Calculated properties

InP (110)/TaB interface by r²SCAN => interface energy 1.89 J/m^2